Simulation summary

indium aluminum phosphide (InAlP2) (space group Pmc21, No. 26) by HSE06 hybrid DFT => hole Fermi surface complexity factor (HSE06) 1.3, HSE06 hole effective mass along the lightest direction 0.28 m₀, HSE06-calculated hole mass mh along the highest-mass direction 1.17 m₀, HSE06 minimum direct VB1–VB2 splitting near the VBM 0.07 eV, assured p-type complexity factor at the HSE06 level 1.3, assured hole density-of-states effective mass (HSE06) 0.67 m₀
silver tin bromide (Ag2SnBr4) (space group I4/mmm, No. 139) by HSE06 hybrid DFT => hole Fermi surface complexity factor (HSE06) 8.8, HSE06 hole effective mass along the lightest direction 0.13 m₀, HSE06 minimum direct VB1–VB2 splitting near the VBM 1.07 eV, assured p-type complexity factor at the HSE06 level 8.8, assured hole density-of-states effective mass (HSE06) 0.80 m₀
strontium tin nitride (SrSnN2) (space group I-42d, No. 122) by HSE06 hybrid DFT => hole Fermi surface complexity factor (HSE06) 1.7, HSE06 hole effective mass along the lightest direction 0.44 m₀, HSE06-calculated hole mass mh along the highest-mass direction 2.30 m₀, HSE06 minimum direct VB1–VB2 splitting near the VBM 0.58 eV, assured p-type complexity factor at the HSE06 level 1.7, assured hole density-of-states effective mass (HSE06) 1.33 m₀
calcium magnesium beryllium telluride (CaMgBe2Te4) (space group I-4, No. 82) by HSE06 hybrid DFT => hole Fermi surface complexity factor (HSE06) 0.9, HSE06 hole effective mass along the lightest direction 0.45 m₀, HSE06-calculated hole mass mh along the highest-mass direction 0.96 m₀, HSE06 minimum direct VB1–VB2 splitting near the VBM 0.15 eV, assured p-type complexity factor at the HSE06 level 0.9, assured hole density-of-states effective mass (HSE06) 0.63 m₀
cadmium zinc telluride (Cd2ZnTe3) (space group Cc, No. 9) by HSE06 hybrid DFT => hole Fermi surface complexity factor (HSE06) 1.6, HSE06 hole effective mass along the lightest direction 0.49 m₀, HSE06-calculated hole mass mh along the highest-mass direction 0.52 m₀, HSE06 minimum direct VB1–VB2 splitting near the VBM 0.01 eV, assured p-type complexity factor at the HSE06 level 1.6, assured hole density-of-states effective mass (HSE06) 0.68 m₀
ZnInGaP4H4 (space group I-4) by HSE06 hybrid DFT => hole Fermi surface complexity factor (HSE06) 2.7, HSE06 hole effective mass along the lightest direction 0.81 m₀, HSE06-calculated hole mass mh along the highest-mass direction 0.92 m₀, HSE06 minimum direct VB1–VB2 splitting near the VBM 0.02 eV, assured p-type complexity factor at the HSE06 level 2.7, assured hole density-of-states effective mass (HSE06) 1.64 m₀
Be2SeS (space group I-42d, No. 122) by HSE06 hybrid DFT => hole Fermi surface complexity factor (HSE06) 1.1, HSE06 hole effective mass along the lightest direction 0.66 m₀, HSE06-calculated hole mass mh along the highest-mass direction 0.73 m₀, HSE06 minimum direct VB1–VB2 splitting near the VBM 0.03 eV, assured p-type complexity factor at the HSE06 level 1.1, assured hole density-of-states effective mass (HSE06) 0.76 m₀
Al2Be3ZnAg2Te8 (space group P-4, No. 81) by HSE06 hybrid DFT => hole Fermi surface complexity factor (HSE06) 1.5, HSE06 hole effective mass along the lightest direction 0.48 m₀, HSE06-calculated hole mass mh along the highest-mass direction 0.53 m₀, HSE06 minimum direct VB1–VB2 splitting near the VBM 0.01 eV, assured p-type complexity factor at the HSE06 level 1.5, assured hole density-of-states effective mass (HSE06) 0.69 m₀
magnesium beryllium telluride (Mg3Be4Te7) (space group C2, No. 5) by HSE06 hybrid DFT => hole Fermi surface complexity factor (HSE06) 1.1, HSE06 hole effective mass along the lightest direction 0.47 m₀, HSE06-calculated hole mass mh along the highest-mass direction 0.74 m₀, HSE06 minimum direct VB1–VB2 splitting near the VBM 0.04 eV, assured p-type complexity factor at the HSE06 level 1.1, assured hole density-of-states effective mass (HSE06) 0.62 m₀
chalcopyrite MgSiAs2 by HSE06 hybrid DFT => hole Fermi surface complexity factor (HSE06) 0.9, HSE06 hole effective mass along the lightest direction 0.24 m₀, HSE06-calculated hole mass mh along the highest-mass direction 0.52 m₀, HSE06 minimum direct VB1–VB2 splitting near the VBM 0.20 eV, assured p-type complexity factor at the HSE06 level 0.9, assured hole density-of-states effective mass (HSE06) 0.36 m₀
HgCu2SiTe3S (space group Cm, No. 8) by HSE06 hybrid DFT => hole Fermi surface complexity factor (HSE06) 1.2, HSE06 hole effective mass along the lightest direction 0.15 m₀, HSE06-calculated hole mass mh along the highest-mass direction 1.06 m₀, HSE06 minimum direct VB1–VB2 splitting near the VBM 0.13 eV, assured p-type complexity factor at the HSE06 level 1.2, assured hole density-of-states effective mass (HSE06) 0.35 m₀
ZnMg23Sb4As4N8 (space group Pmm2, No. 25) by HSE06 hybrid DFT => hole Fermi surface complexity factor (HSE06) 1.3, HSE06 hole effective mass along the lightest direction 0.13 m₀, HSE06-calculated hole mass mh along the highest-mass direction 0.72 m₀, HSE06 minimum direct VB1–VB2 splitting near the VBM 0.07 eV, assured p-type complexity factor at the HSE06 level 1.3, assured hole density-of-states effective mass (HSE06) 0.34 m₀
Al3AsS3 (space group Pmm2) by HSE06 hybrid DFT => hole Fermi surface complexity factor (HSE06) 2.9, HSE06 hole effective mass along the lightest direction 0.33 m₀, HSE06-calculated hole mass mh along the highest-mass direction 11.92 m₀, HSE06 minimum direct VB1–VB2 splitting near the VBM 0.09 eV, assured p-type complexity factor at the HSE06 level 2.6, assured hole density-of-states effective mass (HSE06) 1.47 m₀
beryllium tungsten nitride (Be3WN4) (space group P-43m, No. 215) by HSE06 hybrid DFT => hole Fermi surface complexity factor (HSE06) 2.8, HSE06 hole effective mass along the lightest direction 0.91 m₀, HSE06-calculated hole mass mh along the highest-mass direction 0.91 m₀, HSE06 minimum direct VB1–VB2 splitting near the VBM 0.18 eV, assured p-type complexity factor at the HSE06 level 2.8, assured hole density-of-states effective mass (HSE06) 1.79 m₀
Al6Ag2AsP3S4 (space group P2/m, No. 10) by HSE06 hybrid DFT => hole Fermi surface complexity factor (HSE06) 2.3, HSE06 hole effective mass along the lightest direction 0.22 m₀, HSE06-calculated hole mass mh along the highest-mass direction 17.14 m₀, HSE06 minimum direct VB1–VB2 splitting near the VBM 0.01 eV, assured p-type complexity factor at the HSE06 level 2.3, assured hole density-of-states effective mass (HSE06) 1.00 m₀
chalcopyrite MgGeAs2 by HSE06 hybrid DFT => hole Fermi surface complexity factor (HSE06) 0.9, HSE06 hole effective mass along the lightest direction 0.21 m₀, HSE06-calculated hole mass mh along the highest-mass direction 0.49 m₀, HSE06 minimum direct VB1–VB2 splitting near the VBM 0.11 eV, assured p-type complexity factor at the HSE06 level 0.9, assured hole density-of-states effective mass (HSE06) 0.32 m₀
Ag2BeSiSe4 (space group I-4) by HSE06 hybrid DFT => hole Fermi surface complexity factor (HSE06) 1.2, HSE06 hole effective mass along the lightest direction 0.63 m₀, HSE06-calculated hole mass mh along the highest-mass direction 0.85 m₀, HSE06 minimum direct VB1–VB2 splitting near the VBM 0.23 eV, assured p-type complexity factor at the HSE06 level 1.2, assured hole density-of-states effective mass (HSE06) 0.82 m₀